Calculated properties

At the r2SCAN+SOC level, a neutral N interstitial in Ta3Ti2VC6 (P-1) (24-atom cell, from the pure elements) (remark: doubtful: it includes the strain energy of another functional's geometry) shows a defect formation enthalpy ΔHf of 4.20 eV.

At the BLYP level, a neutral O vacancy (4-fold site) in AgPd2AuO4 (P2/m) (24-atom cell, from the pure elements) (remark: doubtful: it includes the strain energy of another functional's geometry) shows a defect formation enthalpy ΔHf of 1.07 eV.

At the HSE level, a neutral Sc vacancy (V_Sc) in tetragonal Sc2CoGa (P4/mmm, No. 123) (32-atom cell, from the pure elements) (remark: doubtful: it includes the strain energy of another functional's geometry) shows a defect formation enthalpy ΔHf of 2.95 eV.

At the PET-MAD-S 1.6 (machine-learned potential) level, a neutral Ba vacancy in BaAgO2 (P4/mmm) (32-atom cell, from the pure elements) shows a defect formation enthalpy ΔHf of 7.73 eV.

At the AM05 level, a neutral P vacancy (V_P) (site 4 of 7) in monoclinic ordered In0.875Ga0.125P0.875Sb0.125 (Cm, No. 8) (32-atom cell, from the pure elements) (remark: doubtful: it includes the strain energy of another functional's geometry) shows a defect formation enthalpy ΔHf of 2.04 eV.

At the GGA-PBEsol level, a neutral tungsten-on-bromine antisite defect in Br<sub>2</sub>Cl<sub>4</sub>K<sub>2</sub>W (I4/m) (36-atom cell, chemical potentials of the pure elements) shows a defect formation enthalpy ΔHf of 5.88 eV.

According to DFT-LDA, a neutral Al-on-Ga antisite (site 3 of 3) in GaAlPSb (P3m1) (48-atom cell, from the pure elements) (remark: doubtful: it includes the strain energy of another functional's geometry) has a defect formation enthalpy ΔHf of -0.12 eV.

According to GGA-PBEsol, a neutral Zr-on-In antisite (site 1 of 2) in Zr12In3Ga (P4/mmm) (32-atom cell, from the pure elements) has a defect formation enthalpy ΔHf of 1.80 eV.